DFT results

According to r²SCAN+SOC, the W_Ta defect (15-fold site) in Ta7Ir6 in R-3m, rhombohedral (substitution level 1/28) has a DOS within ~0.4 eV of EF of 0.741 states/eV per atom.

At the r²SCAN level, a neutral Sn-on-Hf antisite (site 2 of 3) in Hf5C3Sn2 in P-1 (30-atom cell) shows a DOS within ~0.4 eV of EF of 0.293 states/eV per atom.

According to r²SCAN, the Ta_Hf defect in Hf2Zr3Sb3 in P63/mcm, hexagonal (substitution level 1/8) has a DOS within ~0.4 eV of EF of 0.778 states/eV per atom.

According to optB88-vdW, the neutral F_i defect in HfTe2 in P-3m1, trigonal (27-atom supercell at -2.4% (0001) epitaxial strain) has a DOS within ~0.4 eV of EF of 0.272 states/eV per atom.

According to HSE, the neutral Sc_Y defect in YSc4 in C2/m, monoclinic (periodic cell with 30 atoms) has a DOS within ~0.4 eV of EF of 1.443 states/eV per atom.

At the v2-sregTM level, ordered SrMg2Sn0.5Ge1.5 in C222, orthorhombic (remark: doubtful) shows a DOS within ~0.4 eV of EF of 0.191 states/eV per atom.

At the HSE06+D3(BJ) level, Cu substituting for Ni in NiSe in R-3m (1 in 14) shows a DOS within ~0.4 eV of EF of 0.472 states/eV per atom.

At the r²SCAN+D3(BJ) level, Ru3RhPt2 in P3m1, trigonal shows a DOS within ~0.4 eV of EF of 1.006 states/eV per atom.

At the GGA-PBEsol level, Au substituting for Ga in HfCuGaAl in Pmmm (1 in 8) shows a DOS within ~0.4 eV of EF of 0.403 states/eV per atom.

According to HISS, the Hf_Y defect in LaYRu2Zn in Cm, monoclinic (substitution level 1/6) has a DOS within ~0.4 eV of EF of 0.432 states/eV per atom.

According to DFT-LDA, the Cu_Si defect in CsCl-type FeSi (substitution level 1/16) has a DOS within ~0.4 eV of EF of 0.351 states/eV per atom.

According to r²SCAN, the Hf_Sc defect (8-fold site) in Sc4IrCoNi2 in R-3m, rhombohedral (substitution level 1/16) has a DOS within ~0.4 eV of EF of 0.617 states/eV per atom.